Simulation summary

Within HSE06, a defect pair of an Al substitutional on Hf and interstitial H in monoclinic HfO₂ (charge -1, spin 1/2, about C1 symmetry, nucleus: Hf with 7 O at 2.05 to 2.24 Å, 3.43 Å from the atom with the most spin) (remark: hardly checked against measurements for such a metal; this charge is never the stable one; the orbital term is left out, and may be large; the isotropic part lacks core polarization) is found to have an A_iso(¹⁷⁷Hf) of 20.2 MHz and a ¹⁷⁷Hf dipolar HFC A_dip (A∥ = A_iso + 2A_dip) of -1.00 MHz.